We ran DFT (r2SCAN) on W₃Rh₂Ir₃ in Immm and found that its number of 5d electrons per tungsten atom in filled states is 4.8, its EF-referenced center of mass of the occupied W 5d partial DOS is -3.40 eV, its number of 4d electrons per rhodium atom in filled states is 8.2, its EF-referenced center of mass of the occupied Rh 4d partial DOS is -3.30 eV, its number of 5d electrons per iridium atom in filled states is 7.8 and its EF-referenced center of mass of the occupied Ir 5d partial DOS is -3.75 eV. When BaPtCd2 in Cmcm is calculated with DFT (r2SCAN), the number of 5p electrons per barium atom in filled states is 6.0, the EF-referenced center of mass of the occupied Ba 5p partial DOS is -13.81 eV, the number of 5d electrons per platinum atom in filled states is 9.5, the EF-referenced center of mass of the occupied Pt 5d partial DOS is -2.77 eV, the number of 4d electrons per cadmium atom in filled states is 10 and the EF-referenced center of mass of the occupied Cd 4d partial DOS is -8.97 eV.